Computed values

aqueous cleavage of the Ge-O bond of Ge(GeH3)2(OH)-OGeH3 (a cluster model of germanium's native oxide) by F⁻, 3 added explicit waters, c(etchant) = 1 mol/L, along the associative path by r2SCAN-D4/SMD//B3LYP-D4 (remark: this method missed its lab check) -> ΔG(separated reactants → reactant complex) at 25 °C 20.8 kJ mol⁻¹, G_rel of the 1st TS (forming Ge–F bond, 25 °C, zero at separated reactants) 45.0 kJ mol⁻¹, ΔGIM relative to the sum of the isolated reactants (adduct intermediate, T = 25 °C) 35.5 kJ mol⁻¹, Gibbs free energy of TS2 (Ge–O bond cleavage with H transfer) relative to the separated reactants at 25 °C 65.3 kJ mol⁻¹, ΔGPC relative to isolated reactants (T = 25 °C) 49.5 kJ mol⁻¹
oxidation of the Si–C bond of the SiC or SiCO cluster model Si(OH)F2–CH2SiH3 by CH₃C(O)OOH (aq), extra explicit H2O: 3, etchant: 1 mol/L, reaction type: multistep oxidation by PBE0-D3(BJ)/SMD//B3LYP-D4 (remark: this method missed its lab check) -> ΔG(separated reactants → reactant complex) at 25 °C 17.8 kJ mol⁻¹, ΔG of the first intermediate (adduct) vs. separated reactants at 25 °C 54.1 kJ mol⁻¹, G_rel of the second TS (H transfer and Si–O bond formation, 25 °C, zero at the isolated reactants) 80.5 kJ mol⁻¹, Gibbs free energy change from the separated reactants to the second intermediate, an adduct, at 25 °C 47.9 kJ mol⁻¹, Gibbs energy of the third transition state relative to the separated reactants (C-O forms, Si-C breaks and O-O breaks, 25 °C) 113.3 kJ/mol, ΔGPC relative to isolated reactants (T = 25 °C) -290.9 kJ mol⁻¹
the aqueous cleavage of the Si-Si bond of SiF3-SiH2BH3⁻ (a cluster model of boron-doped silicon) by HF2⁻, 3 further explicit waters, etchant at 1 mol/L by r2SCAN-D4/SMD//B3LYP-D4 (remark: this method missed its lab check; continuum solvation is poor at so high a charge) -> ΔG(separated reactants → reactant complex) at 25 °C 30.0 kJ mol⁻¹, ΔGPC relative to isolated reactants (T = 25 °C) -131.7 kJ mol⁻¹
cleavage of the Si–N bond of the silicon nitride cluster model SiF3-N(SiH3)2 by H3PO4 in aqueous solution, no additional explicit waters, 1 M etchant, associative pathway by PBE0-D3(BJ)/SMD//B3LYP-D4 (remark: this method missed its lab check) -> ΔG(separated reactants → reactant complex) at 25 °C 30.0 kJ mol⁻¹, G_rel of the 1st TS (forming Si–O bond, 25 °C, zero at separated reactants) 35.6 kJ mol⁻¹, ΔG of the first intermediate (adduct) vs. separated reactants at 25 °C 27.1 kJ mol⁻¹, free energy of the hydrogen-transfer transition state TS2 with respect to the isolated reactants at 25 °C 37.7 kJ mol⁻¹, Gibbs free energy change from the separated reactants to the second intermediate, an adduct, at 25 °C 15.8 kJ mol⁻¹, ΔG(separated reactants → Si-N cleavage TS3) at 25 °C 28.6 kJ mol⁻¹
reaction in water in which HF and H3O⁺ jointly split the Hf–N bond of a Hf(OH)3-NHHf(OH)3 cluster mimicking an oxidized hafnium nitride surface, pathway with the new ligand coordinating to the metal first, 3 additional explicit waters, preformed etchant complex at 1 mol/L by ωB97M-V/C-PCM//B3LYP-D4 (remark: this method missed its lab check; includes the metal's uptake of water; the metal may hold too few waters; forms with a further bridge, which can be much lower, were left out) -> ΔG(separated reactants → reactant complex) at 25 °C -266.6 kJ mol⁻¹, G_rel of the 1st TS (forming Hf–F bond, 25 °C, zero at separated reactants) -231.2 kJ mol⁻¹, relative free energy of the pre-cleavage intermediate carrying a new non-aqua ligand on the metal (25 °C, sum of isolated reactants set to zero) -317.3 kJ mol⁻¹, Gibbs free energy of TS2 (Hf–N bond cleavage with H transfer) relative to the separated reactants at 25 °C -253.0 kJ mol⁻¹, ΔGPC relative to isolated reactants (T = 25 °C) -398.4 kJ mol⁻¹
silicon cluster Si(SiH3)(OH)2-H: Si-H cleavage by aqueous HF2⁻ with NH4⁺, associative mechanism, 3 additional explicit waters, preformed etchant complex at 1 mol/L by ωB97M-V/C-PCM//B3LYP-D4 (remark: this method missed its lab check) -> ΔG(separated reactants → reactant complex) at 25 °C 14.9 kJ mol⁻¹, G_rel of the 1st TS (forming Si–F bond, 25 °C, zero at separated reactants) 51.6 kJ mol⁻¹, ΔGIM relative to the sum of the isolated reactants (adduct intermediate, T = 25 °C) 29.9 kJ mol⁻¹, G(TS2) − G(separated reactants) for Si–H cleavage with 2 H transfers at 25 °C 66.9 kJ mol⁻¹, ΔGPC relative to isolated reactants (T = 25 °C) -85.1 kJ mol⁻¹
the aqueous cleavage of the Si-O bond of SiF3-OSiH3 (a cluster model of SiO2) by H3PO4, 6 further explicit waters, etchant at 1 mol/L, associative path by ωB97M-V/SMD//B3LYP-D4 (remark: this method missed its lab check) -> ΔG(separated reactants → reactant complex) at 25 °C 36.0 kJ mol⁻¹, G_rel of the 1st TS (forming Si–O bond, 25 °C, zero at separated reactants) 42.2 kJ mol⁻¹, ΔG of the first intermediate (adduct) vs. separated reactants at 25 °C 10.1 kJ mol⁻¹, G_rel(TS2) at 25 °C (Si–O bond making, isolated reactants = 0) 24.8 kJ mol⁻¹, Gibbs free energy change from the separated reactants to the second intermediate, an adduct, at 25 °C -0.5 kJ mol⁻¹, ΔG(TS3, 3 H transfers) vs. separated reactants at 25 °C 20.8 kJ mol⁻¹
the aqueous cleavage of the Si-O bond of Si(OH)2-O in the ring Si(OH)2O(SiH2O)2 (a cluster model of strained SiO2) by HF with HCl, 3 further explicit waters, etchant at 1 mol/L, its parts already together, associative path by PBE0-D3(BJ)/SMD//B3LYP-D4 (remark: this method missed its lab check) -> ΔG(separated reactants → reactant complex) at 25 °C 13.8 kJ mol⁻¹, activation free energy ΔG‡ from the isolated reactants to TS1 at 25 °C (H transfer with formation of the Si-F bond) 63.0 kJ mol⁻¹, ΔG of the first intermediate (adduct) vs. separated reactants at 25 °C 39.1 kJ mol⁻¹, Gibbs free energy change from the separated reactants to the second intermediate, an adduct, at 25 °C 46.0 kJ mol⁻¹, ΔGPC relative to isolated reactants (T = 25 °C) -13.7 kJ mol⁻¹
aqueous cleavage of the Si-N bond of Si(OSi(OH)3)(OH)2-NHSiH3 (a cluster model of nitride with silica on it) by two HF, associative mechanism, 3 additional explicit waters, preformed etchant complex at 1 mol/L by PBE0-D3(BJ)/SMD//B3LYP-D4 (remark: this method missed its lab check) -> ΔG(separated reactants → reactant complex) at 25 °C 14.5 kJ mol⁻¹, activation free energy ΔG‡ from the isolated reactants to TS1 at 25 °C (H transfer with formation of the Si-F bond) 32.7 kJ mol⁻¹, ΔGIM relative to the sum of the isolated reactants (adduct intermediate, T = 25 °C) -12.3 kJ mol⁻¹, Gibbs free energy change ΔG on going from the separated reactants to the second TS (Si–N scission) at 25 °C -4.7 kJ mol⁻¹, ΔGPC relative to isolated reactants (T = 25 °C) -55.4 kJ mol⁻¹
wet-etch step in which HF in water breaks the Ge-O bond of Ge(OH)3-OSiH3 (cluster model of the oxide formed on SiGe), no additional explicit waters, 1 M etchant, associative pathway by ωB97M-V/SMD//B3LYP-D4 (remark: this method missed its lab check) -> ΔG(separated reactants → reactant complex) at 25 °C 6.8 kJ mol⁻¹, activation free energy ΔG‡ from the isolated reactants to TS1 at 25 °C (H transfer with formation of the Ge-F bond) 68.9 kJ mol⁻¹, ΔG of the first intermediate (adduct) vs. separated reactants at 25 °C -12.0 kJ mol⁻¹, free energy of the hydrogen-transfer transition state TS2 with respect to the isolated reactants at 25 °C 70.1 kJ mol⁻¹, Gibbs free energy change from the separated reactants to the second intermediate, an adduct, at 25 °C 6.3 kJ mol⁻¹, ΔG(separated reactants → Ge-O cleavage TS3) at 25 °C 7.5 kJ mol⁻¹
aqueous oxidation of the Si-Ge bond of Si(OH)-Ge at a corner of a ten-atom cage cut from silicon and capped with H, as on a (111) face, with Si elsewhere (a cluster model of SiGe) by H2O2, extra explicit H2O: 3, etchant: 1 mol/L, reaction type: multistep oxidation by LC-ωPBE-D3(BJ)/SMD//B3LYP-D4 (remark: this method missed its lab check) -> ΔG(separated reactants → reactant complex) at 25 °C 17.8 kJ mol⁻¹, ΔG of the first intermediate (adduct) vs. separated reactants at 25 °C 86.4 kJ mol⁻¹, free energy of the hydrogen-transfer transition state TS2 with respect to the isolated reactants at 25 °C 91.1 kJ mol⁻¹, Gibbs free energy change from the separated reactants to the second intermediate, an adduct, at 25 °C 82.8 kJ mol⁻¹, Gibbs energy of the third transition state relative to the separated reactants (Ge-O forms, Si-Ge breaks, O-O breaks and 3 H transfers, 25 °C) 114.7 kJ/mol, ΔGPC relative to isolated reactants (T = 25 °C) -408.5 kJ mol⁻¹
the aqueous cleavage of the Si-N bond of SiH(OH)2-NHSiH3 (a cluster model of silicon nitride) by F⁻ with NH4⁺, 3 further explicit waters, etchant at 1 mol/L, its parts already together, associative path by LC-ωPBE-D3(BJ)/SMD//B3LYP-D4 (remark: this method missed its lab check) -> ΔG(separated reactants → reactant complex) at 25 °C 19.1 kJ mol⁻¹, G_rel of the 1st TS (forming Si–F bond, 25 °C, zero at separated reactants) 38.7 kJ mol⁻¹, ΔG of the first intermediate (adduct) vs. separated reactants at 25 °C 31.1 kJ mol⁻¹, free energy of the hydrogen-transfer transition state TS2 with respect to the isolated reactants at 25 °C 58.3 kJ mol⁻¹, Gibbs free energy change from the separated reactants to the second intermediate, an adduct, at 25 °C 16.5 kJ mol⁻¹, Gibbs free energy change from the isolated reactants to the third transition state (coupled Si-N cleavage and H transfer) at 25 °C 18.3 kJ mol⁻¹